DFT results

At the DFT (LDA) level, LuBiSc2O6 [P4/mmm] (on the lattice of LuBiAl2O6) (remark: doubtful) shows an orientationally averaged effective hole mass (harmonic average) of 0.781 m_0.

According to vdW-DF2, rhombohedral perovskite AlBiO₃ (uniaxial [0001] strain of +2.4%) has an orientationally averaged effective hole mass (harmonic average) of 1.911 m_0.

According to DFT (r2SCAN), TaY₂AsO₈ [Cm] (-3% biaxial strain in (100), no Poisson relaxation) (remark: doubtful) has an orientationally averaged effective hole mass (harmonic average) of 4.345 m_0.

When unstrained Bi2Se3 (R-3m) is measured, the hole mass is 0.125 m_e. According to PBE+D3(BJ), Bi2Se3 [Pnma] (+1% biaxial strain in the (100) plane) (remark: doubtful) has an orientationally averaged effective hole mass (harmonic average) of 0.377 m_0.

According to DFT (LDA), Ag₂KCl₃ [Immm] (remark: doubtful) has an orientationally averaged effective hole mass (harmonic average) of 0.795 m_0.

At the TASK level, βII-VLi₃O₄ (under 12 GPa) (remark: doubtful) shows an orientationally averaged effective hole mass (harmonic average) of 1.933 m_0.

According to PBE+D3(BJ), MoW₃S₄Se₄ [Cm] has an orientationally averaged effective hole mass (harmonic average) of 0.780 m_0.

According to revPBE, orthorhombic ZnGeN₂ [Pna2₁] has an orientationally averaged effective hole mass (harmonic average) of 0.484 m_0.